Mn₂Ca₂C₂N (C2/m, #12) was studied in r²SCAN, where its PDOS(E_F) of calcium 3d orbitals per eV per atom of Ca equals 0.12, its PDOS(E_F) of manganese 3d orbitals per eV per atom of Mn equals 0.45, its PDOS(E_F) of carbon 2p orbitals per eV per atom of C equals 0.14 and its PDOS(E_F) of nitrogen 2p orbitals per eV per atom of N equals 0.047. Within r²SCAN, A15 AuZr₃ (Pm-3n, #223) is found to have a PDOS(E_F) of zirconium 4d orbitals per eV per atom of Zr of 1.04 and a PDOS(E_F) of gold 5d orbitals per eV per atom of Au of 0.11.